monoclinic Ta2AuSe6 in C2/m by r²SCAN+rVV10 -> Vzz at the Ta nucleus 11.4 ×10²¹ V/m², quadrupole asymmetry parameter for tantalum 0.85, absolute value of eQV_zz/h at the tantalum nucleus 876 MHz, position of the highest-frequency peak in the tantalum NQR spectrum 173 MHz
tetragonal Ga2CuS4 in P-42m by DFT-r2SCAN -> Vzz at the Cu nucleus 1.85 ×10²¹ V/m², quadrupole asymmetry parameter for copper 0.00, absolute value of eQV_zz/h at the copper nucleus 9.84 MHz, position of the highest-frequency peak in the copper NQR spectrum 4.92 MHz, Vzz at the Ga nucleus -0.24 ×10²¹ V/m², quadrupole asymmetry parameter for gallium 0.84
monoclinic PbAgLi2Cl6 in C2/c by r²SCAN+rVV10 -> Vzz at the Pb nucleus -5.36 ×10²¹ V/m², quadrupole asymmetry parameter for lead 0.76
Ag2Au4Ga in C2/m by DFT-r2SCAN -> Vzz at the Ag nucleus -3.73 ×10²¹ V/m², quadrupole asymmetry parameter for silver 0.27, Vzz at the Ga nucleus -6.40 ×10²¹ V/m², quadrupole asymmetry parameter for gallium 0.34, absolute value of eQV_zz/h at the gallium nucleus 26.4 MHz, position of the highest-frequency peak in the gallium NQR spectrum 13.5 MHz
hexagonal Au5La in P6/mmm by DFT-r2SCAN -> Vzz at the La nucleus 12.2 ×10²¹ V/m², quadrupole asymmetry parameter for lanthanum 0.00, absolute value of eQV_zz/h at the lanthanum nucleus 61.0 MHz, position of the highest-frequency peak in the lanthanum NQR spectrum 13.1 MHz
orthorhombic Co2Sc2Si in Immm by DFT-r2SCAN -> Vzz at the Sc nucleus -2.94 ×10²¹ V/m², quadrupole asymmetry parameter for scandium 0.71, absolute value of eQV_zz/h at the scandium nucleus 15.6 MHz, position of the highest-frequency peak in the scandium NQR spectrum 3.17 MHz, Vzz at the Co nucleus 0.50 ×10²¹ V/m², quadrupole asymmetry parameter for cobalt 0.89
tetragonal AgRh2Ca4 in I4/mmm by DFT-r2SCAN -> Vzz at the Ca nucleus 3.17 ×10²¹ V/m², quadrupole asymmetry parameter for calcium 0.83, absolute value of eQV_zz/h at the calcium nucleus 3.13 MHz, position of the highest-frequency peak in the calcium NQR spectrum 0.621 MHz, Vzz at the Rh nucleus -5.61 ×10²¹ V/m², quadrupole asymmetry parameter for rhodium 0.31
monoclinic Ni2Co3La8 in C2/m by DFT-r2SCAN -> Vzz at the Ni nucleus -4.35 ×10²¹ V/m², quadrupole asymmetry parameter for nickel 0.71, absolute value of eQV_zz/h at the nickel nucleus 17.0 MHz, position of the highest-frequency peak in the nickel NQR spectrum 9.21 MHz
tetragonal Ga2IrRu in P4/mmm by DFT-r2SCAN -> Vzz at the Ru nucleus -4.35 ×10²¹ V/m², quadrupole asymmetry parameter for ruthenium 0.00, absolute value of eQV_zz/h at the ruthenium nucleus 48.4 MHz, position of the highest-frequency peak in the ruthenium NQR spectrum 14.5 MHz, Vzz at the Ga nucleus 1.01 ×10²¹ V/m², quadrupole asymmetry parameter for gallium 0.91
monoclinic ordered InI0.2Br0.8 in C2/m by r²SCAN+rVV10 -> Vzz at the I nucleus -22.5 ×10²¹ V/m², quadrupole asymmetry parameter for iodine 0.43, absolute value of eQV_zz/h at the iodine nucleus 375 MHz, position of the highest-frequency peak in the iodine NQR spectrum 109 MHz
monoclinic C9H9BrO3 in P2_1 by r²SCAN+rVV10 -> Vzz at the Br nucleus 73.4 ×10²¹ V/m², quadrupole asymmetry parameter for bromine 0.05, absolute value of eQV_zz/h at the bromine nucleus 548 MHz, position of the highest-frequency peak in the bromine NQR spectrum 274 MHz
triclinic C16H2Br2F10N4 in P-1 by r²SCAN+rVV10 -> Vzz at the H nucleus 2.83 ×10²¹ V/m², quadrupole asymmetry parameter for hydrogen 0.06, absolute value of eQV_zz/h at the hydrogen nucleus 0.196 MHz, position of the highest-frequency peak in the hydrogen NQR spectrum 0.150 MHz, Vzz at the Br nucleus 79.7 ×10²¹ V/m², quadrupole asymmetry parameter for bromine 0.22
trigonal HfRbCsCl6 in P-31c by r²SCAN+rVV10 -> Vzz at the Cs nucleus 6.09 ×10²¹ V/m², quadrupole asymmetry parameter for cesium 0.00, absolute value of eQV_zz/h at the cesium nucleus 0.505 MHz, position of the highest-frequency peak in the cesium NQR spectrum 0.108 MHz, Vzz at the Rb nucleus 2.53 ×10²¹ V/m², quadrupole asymmetry parameter for rubidium 0.00
rhombohedral VK4Br6 in R-3c by r²SCAN+U+rVV10 -> Vzz at the V nucleus 0.016 ×10²¹ V/m², quadrupole asymmetry parameter for vanadium 0.00, absolute value of eQV_zz/h at the vanadium nucleus 0.020 MHz, position of the highest-frequency peak in the vanadium NQR spectrum 0.004 MHz, Vzz at the Br nucleus 11.4 ×10²¹ V/m², quadrupole asymmetry parameter for bromine 0.24
Cs3NaSn4 in Cmcm by DFT-r2SCAN -> Vzz at the Na nucleus -1.61 ×10²¹ V/m², quadrupole asymmetry parameter for sodium 0.03, absolute value of eQV_zz/h at the sodium nucleus 4.06 MHz, position of the highest-frequency peak in the sodium NQR spectrum 2.03 MHz
rhombohedral Co3ZnO7 in R-3 by r²SCAN+U -> Vzz at the Zn nucleus -1.95 ×10²¹ V/m², quadrupole asymmetry parameter for zinc 0.27, absolute value of eQV_zz/h at the zinc nucleus 5.75 MHz, position of the highest-frequency peak in the zinc NQR spectrum 1.70 MHz, Vzz at the Co nucleus -16.4 ×10²¹ V/m², quadrupole asymmetry parameter for cobalt 0.20
Nb3RuB7 in Cmcm by DFT-r2SCAN -> Vzz at the Ru nucleus -3.59 ×10²¹ V/m², quadrupole asymmetry parameter for ruthenium 0.89, absolute value of eQV_zz/h at the ruthenium nucleus 40.0 MHz, position of the highest-frequency peak in the ruthenium NQR spectrum 10.8 MHz
tetragonal Ga5CuMg in P4/mmm by DFT-r2SCAN -> Vzz at the Mg nucleus 0.24 ×10²¹ V/m², quadrupole asymmetry parameter for magnesium 0.00, absolute value of eQV_zz/h at the magnesium nucleus 1.13 MHz, position of the highest-frequency peak in the magnesium NQR spectrum 0.339 MHz, Vzz at the Cu nucleus 0.56 ×10²¹ V/m², quadrupole asymmetry parameter for copper 0.00
trigonal Sc3SBr7 in P3m1 by r²SCAN+rVV10 -> Vzz at the Sc nucleus -0.57 ×10²¹ V/m², quadrupole asymmetry parameter for scandium 0.32, absolute value of eQV_zz/h at the scandium nucleus 3.04 MHz, position of the highest-frequency peak in the scandium NQR spectrum 0.645 MHz, Vzz at the S nucleus -0.23 ×10²¹ V/m², quadrupole asymmetry parameter for sulfur 0.00
cubic Mg2BiO4 in Fd-3m by DFT-r2SCAN -> Vzz at the Mg nucleus -0.54 ×10²¹ V/m², quadrupole asymmetry parameter for magnesium 0.02, absolute value of eQV_zz/h at the magnesium nucleus 2.60 MHz, position of the highest-frequency peak in the magnesium NQR spectrum 0.779 MHz, Vzz at the O nucleus 9.59 ×10²¹ V/m², quadrupole asymmetry parameter for oxygen 0.01
hexagonal AgK4CsP2 in P6_3/mmc by r²SCAN+rVV10 -> Vzz at the Cs nucleus 4.47 ×10²¹ V/m², quadrupole asymmetry parameter for cesium 0.00, absolute value of eQV_zz/h at the cesium nucleus 0.370 MHz, position of the highest-frequency peak in the cesium NQR spectrum 0.079 MHz, Vzz at the Ag nucleus -27.1 ×10²¹ V/m², quadrupole asymmetry parameter for silver 0.00
cubic PtNi4Mn in F-43m by DFT-r2SCAN -> Vzz at the Mn nucleus 0.00 ×10²¹ V/m², Vzz at the Ni nucleus 2.13 ×10²¹ V/m², quadrupole asymmetry parameter for nickel 0.00, absolute value of eQV_zz/h at the nickel nucleus 8.34 MHz, position of the highest-frequency peak in the nickel NQR spectrum 4.17 MHz, Vzz at the Pt nucleus 0.00 ×10²¹ V/m²
rhombohedral ordered Cs0.5K0.375Na0.125F in R-3m by DFT-r2SCAN -> Vzz at the K nucleus 2.29 ×10²¹ V/m², quadrupole asymmetry parameter for potassium 0.33, absolute value of eQV_zz/h at the potassium nucleus 3.34 MHz, position of the highest-frequency peak in the potassium NQR spectrum 1.70 MHz, Vzz at the Na nucleus 0.48 ×10²¹ V/m², quadrupole asymmetry parameter for sodium 0.00
Rb3Cd2Cl2F5 in I4/mmm by DFT-r2SCAN -> Vzz at the Cd nucleus -3.12 ×10²¹ V/m², quadrupole asymmetry parameter for cadmium 0.00, Vzz at the Cl nucleus 7.90 ×10²¹ V/m², quadrupole asymmetry parameter for chlorine 0.00, absolute value of eQV_zz/h at the chlorine nucleus 15.6 MHz, position of the highest-frequency peak in the chlorine NQR spectrum 7.80 MHz
monoclinic NpTlRbTe3 in P2_1/m by r²SCAN+rVV10 -> Vzz at the Rb nucleus -1.98 ×10²¹ V/m², quadrupole asymmetry parameter for rubidium 0.04, absolute value of eQV_zz/h at the rubidium nucleus 6.41 MHz, position of the highest-frequency peak in the rubidium NQR spectrum 3.20 MHz, Vzz at the Tl nucleus 8.70 ×10²¹ V/m², quadrupole asymmetry parameter for thallium 0.19
monoclinic KRb2Cs3I6 in C2/m by r²SCAN+rVV10 -> Vzz at the Rb nucleus 0.82 ×10²¹ V/m², quadrupole asymmetry parameter for rubidium 0.23, absolute value of eQV_zz/h at the rubidium nucleus 2.66 MHz, position of the highest-frequency peak in the rubidium NQR spectrum 1.34 MHz, Vzz at the K nucleus 0.28 ×10²¹ V/m², quadrupole asymmetry parameter for potassium 0.14
tetragonal MnCaSi in P4/nmm by r²SCAN+rVV10 -> Vzz at the Ca nucleus 0.154 ×10²¹ V/m², quadrupole asymmetry parameter for calcium 0.00, absolute value of eQV_zz/h at the calcium nucleus 0.152 MHz, position of the highest-frequency peak in the calcium NQR spectrum 0.032 MHz, Vzz at the Mn nucleus 1.64 ×10²¹ V/m², quadrupole asymmetry parameter for manganese 0.00
orthorhombic GaMnLaO5 in Pbam by r²SCAN+U -> Vzz at the La nucleus 10.7 ×10²¹ V/m², quadrupole asymmetry parameter for lanthanum 0.29, absolute value of eQV_zz/h at the lanthanum nucleus 53.5 MHz, position of the highest-frequency peak in the lanthanum NQR spectrum 11.4 MHz, Vzz at the Mn nucleus -2.71 ×10²¹ V/m², quadrupole asymmetry parameter for manganese 0.26
Mg2Fe3O8 in C2/m by r²SCAN+U -> Vzz at the Mg nucleus -0.75 ×10²¹ V/m², quadrupole asymmetry parameter for magnesium 0.24, absolute value of eQV_zz/h at the magnesium nucleus 3.62 MHz, position of the highest-frequency peak in the magnesium NQR spectrum 1.08 MHz
tetragonal AuPdIrLa2 in P4/nmm by DFT-r2SCAN -> Vzz at the Pd nucleus 7.29 ×10²¹ V/m², quadrupole asymmetry parameter for palladium 0.00, absolute value of eQV_zz/h at the palladium nucleus 116 MHz, position of the highest-frequency peak in the palladium NQR spectrum 34.9 MHz
orthorhombic Au3Ca2Sr in Cmmm by DFT-r2SCAN -> Vzz at the Sr nucleus 2.03 ×10²¹ V/m², quadrupole asymmetry parameter for strontium 0.33, absolute value of eQV_zz/h at the strontium nucleus 15.0 MHz, position of the highest-frequency peak in the strontium NQR spectrum 2.47 MHz, Vzz at the Ca nucleus -0.50 ×10²¹ V/m², quadrupole asymmetry parameter for calcium 0.40
tetragonal SnGa3Ag4La2 in P-4m2 by DFT-r2SCAN -> Vzz at the La nucleus 4.98 ×10²¹ V/m², quadrupole asymmetry parameter for lanthanum 0.35, absolute value of eQV_zz/h at the lanthanum nucleus 24.8 MHz, position of the highest-frequency peak in the lanthanum NQR spectrum 5.25 MHz, Vzz at the Sn nucleus -14.3 ×10²¹ V/m², quadrupole asymmetry parameter for tin 0.00